DFT results

According to DFT-HSE06, BaSb₂O₆ (barium metaantimonate) in Cmcm has a computed min. direct gap of 3.40 eV and a bandgap calculated with spin–orbit coupling (SOC) of 3.40 eV. At the r2SCAN+rVV10 level, the (012) surface plane of ZnAlON in Pmc2₁ (remark: may be polar) shows a surface energy σ of 2.11 J m-2. At the DFT-r2SCAN level, Zr₃TiN₄ in Pm3̄m shows a ΔHf of -1.89 eV/atom. According to r2SCAN, with independent particles, Y₃ZrPd₁₂ in P4/mmm has a thin-film extinction coefficient (k) at λ = 248 nm of 2.69 and a film refractive index at 248 nm of 1.74. According to DFT-r2SCAN, Li2Ag5Ga in Pbam has a computed band gap of 0.00 eV. At the Meep, on r2SCAN level, Cu2MnTe3 in P21/m shows an ER of the wire-grid polarizer (WGP) at 248 nm of 35.8 dB and a WGP transmission T (λ = 248 nm) of 44 %. According to r2SCAN+rVV10, CsCuZrS₃ in Cmcm has a ρ of 4.51 g cm⁻³, an energy above the lowest-energy combination of other phases of -113 meV per atom and an energy of cohesion of 4.86 eV/atom. At the r2SCANh level, Li₂SnSiS₄ in Cm shows a computed min. direct gap of 3.02 eV, a bandgap calculated with spin–orbit coupling (SOC) of 2.81 eV, a ρ of 2.87 g cm⁻³ and an energy above the lowest-energy combination of other phases of 14 meV per atom. At the r2SCAN+DMFT at 600 K with no U on the anions level, Nd₂NiMnO₆ double perovskite (double counting: following, bands: r2scan, kelvin: 600, wavelength: 633) (remark: 4f levels left out) shows a computed paramagnetic bandgap Eg in the dynamical mean-field theory optics calculation of 2.3 eV, a 633 nm optical reflectivity within DMFT of 18 %, an α_DMFT(λ = 633 nm) of 0.0 per μm, a photon energy at which an insulator's DMFT absorption coefficient reaches 5 μm⁻¹ of 2.6 eV and an α_sol (200 nm film, DMFT) of 16 %. According to DFT-r2SCAN, MoFeB in Pnma has a highest magnetic moment on any atom of 2.15 μ_B, a spontaneous magnetization of 0.00 T, a Fermi-level spin polarization magnitude of 0.00 % and an E(lowest non-FM order) − E(FM) of -56 meV per magnetic atom. At the DFT-r2SCAN level, gamma''-NbNi₃ in I4/mmm shows a width of the spectral range with hyperbolic behavior of 0.00 eV, a chroma C* of 2, a L* value of 82, a CIE a* of -1, a CIE 1976 colour parameter b* of -2 and a smallest principal value of ħω_p of 3.54 eV. According to DFT-HSE06, CuV₂O₆ (copper(II) metavanadate) in P1̄ (remark: relaxed again to a volume 8% larger than its try's, with a line 87% as strong at 895 cm⁻¹) has a HSE06 frequency of the most intense IR mode of 498 cm^-1. At the DFT-r2SCAN level, NiAs₂O₄ in P4₂/mbc shows an elastic shear modulus of 31 GPa and an E of 81 GPa. According to DFT-PBEsol, YRh₂Si in P6₃/mmc has an elastic shear modulus of 81 GPa and an E of 211 GPa. At the r2SCAN+U level, Cu₆MoO₈ in R3̄ shows a ΔHf of -0.97 eV/atom. According to DFT-r2SCAN, Mn₃Co₈Si₅ in Pm3̄m has a highest magnetic moment on any atom of 3.19 μ_B, a spontaneous magnetization of 1.15 T, a Fermi-level spin polarization magnitude of 100 % and an E(lowest non-FM order) − E(FM) of 90 meV per magnetic atom.